| Formula | Case | Functional | Remark | Result |
|---|---|---|---|---|
| conversion of In(OH)2(OGa(OH)2(H2O))(H2O) into Ga(OH)2(OOH)(H2O) and In(OH)3(H2O) by reaction with H2O2 in water | 1 molar in pure water, molecules treated as undissociated, explicit solvent omitted | ωB97M-V/C-PCM//B3LYP-D4 | checked against only a few measurements | reaction free energy at 25 °C 53.0 kJ mol⁻¹ |
| Si(OH)(CH3)(SiH3)2 + H2O2 reaction yielding Si(OH)(CH3)(SiH3)(OSiH3) + H2O in water | 1 molar in pure water, molecules treated as undissociated, explicit solvent omitted | LC-ωPBE-D3(BJ)/SMD//B3LYP-D4 | checked against only a few measurements | reaction free energy at 25 °C -523.4 kJ mol⁻¹ |
| the aqueous reaction SiF2(OSiH3)2 + NH2OH → SiF2(ONH2)(OSiH3) + SiH3(OH) | undissociated molecules at 1 mol/L in pure water, no explicit solvent | r2SCAN-D4/SMD//B3LYP-D4 | checked against only a few measurements | reaction free energy at 25 °C 20.4 kJ mol⁻¹ |
| the aqueous reaction HF + Zr(OH)3(OHf(OH)3) → HfF(OH)3 + Zr(OH)4 | undissociated molecules at 1 mol/L in pure water, no explicit solvent | ωB97M-V/C-PCM//B3LYP-D4 | checked against only a few measurements | reaction free energy at 25 °C -48.9 kJ mol⁻¹ |
| H2O2 + GeF3(SiH3) reaction yielding H2O + GeF3(OSiH3) in water | 1 molar in pure water, molecules treated as undissociated, explicit solvent omitted | LC-ωPBE-D3(BJ)/SMD//B3LYP-D4 | checked against only a few measurements | reaction free energy at 25 °C -399.8 kJ mol⁻¹ |
| H2O + SiF(OH)2(OSiF3) reaction yielding SiF3(OH) + SiF(OH)3 in water | 1 molar in pure water, molecules treated as undissociated, explicit solvent omitted | ωB97M-V/SMD//B3LYP-D4 | checked against only a few measurements | reaction free energy at 25 °C -4.3 kJ mol⁻¹; electronic reaction energy ΔE 13.5 kJ mol⁻¹ |
| HCl + Si(OH)(OSiH3)3 reaction yielding H2O + SiCl(OSiH3)3 in water | 1 molar in pure water, molecules treated as undissociated, explicit solvent omitted | PBE0-D3(BJ)/SMD//B3LYP-D4 | checked against only a few measurements | reaction free energy at 25 °C 4.8 kJ mol⁻¹ |
| HF + GeH(GeH3)(SiH3)2 reaction yielding GeHF(GeH3)(SiH3) + SiH4 in water | 1 molar in pure water, molecules treated as undissociated, explicit solvent omitted | r2SCAN-D4/SMD//B3LYP-D4 | checked against only a few measurements; the continuum hydrates HF too weakly | reaction free energy at 25 °C -24.6 kJ mol⁻¹ |
| reaction Ta(O)(OH)2(OTa(O)(OH)2) + H2O = 2 Ta(O)(OH)3 in aqueous medium | 1 molar in pure water, molecules treated as undissociated, explicit solvent omitted | r2SCAN-D4/SMD//B3LYP-D4 | checked against only a few measurements | reaction free energy at 25 °C 5.2 kJ mol⁻¹ |
| the aqueous reaction HF + Si(OH)2(GeH3)2 → SiF(OH)2(GeH3) + GeH4 | undissociated molecules at 1 mol/L in pure water, no explicit solvent | LC-ωPBE-D3(BJ)/SMD//B3LYP-D4 | checked against only a few measurements; the continuum hydrates HF too weakly | reaction free energy at 25 °C -135.7 kJ mol⁻¹ |
| the aqueous reaction H2O2 + Sn(OH)2(CH3)(OSn(OH)2(CH3)) → Sn(OH)3(CH3) + Sn(OH)2(CH3)(OOH) | undissociated molecules at 1 mol/L in pure water, no explicit solvent | r2SCAN-D4/SMD//B3LYP-D4 | checked against only a few measurements | reaction free energy at 25 °C -1.4 kJ mol⁻¹ |
| the aqueous reaction HF + GeH2(OH)(SnH3) → GeH2F(OH) + SnH4 | undissociated molecules at 1 mol/L in pure water, no explicit solvent | DLPNO-CCSD(T)/CBS//B3LYP-D4 plus ωB97M-V/SMD solvation | checked against only a few measurements; the continuum hydrates HF too weakly | reaction free energy at 25 °C -29.2 kJ mol⁻¹ |
| Si(CH3)3(OSiH3) + H2O2 reaction yielding Si(CH3)3(OOH) + SiH3(OH) in water | 1 molar in pure water, molecules treated as undissociated, explicit solvent omitted | ωB97M-V/C-PCM//B3LYP-D4 | checked against only a few measurements | reaction free energy at 25 °C 21.1 kJ mol⁻¹ |
| the aqueous reaction H3PO4 + Sn(OH)2(CH3)(OSn(OH)3) → Sn(OH)3(OP(O)(OH)2) + Sn(OH)3(CH3) | undissociated molecules at 1 mol/L in pure water, no explicit solvent | r2SCAN-D4/SMD//B3LYP-D4 | checked against only a few measurements | reaction free energy at 25 °C -8.2 kJ mol⁻¹ |
| the aqueous reaction HF + GeH2(GeH3)2 → GeH2F(GeH3) + GeH4 | undissociated molecules at 1 mol/L in pure water, no explicit solvent | ωB97M-V/SMD//B3LYP-D4 | checked against only a few measurements; the continuum hydrates HF too weakly | reaction free energy at 25 °C -25.9 kJ mol⁻¹; electronic reaction energy ΔE -13.9 kJ mol⁻¹ |
| NH2OH + Si(OH)3(SiH3) reaction yielding Si(OH)3(ONH2) + SiH4 in water | 1 molar in pure water, molecules treated as undissociated, explicit solvent omitted | PBE0-D3(BJ)/SMD//B3LYP-D4 | checked against only a few measurements | reaction free energy at 25 °C -94.3 kJ mol⁻¹ |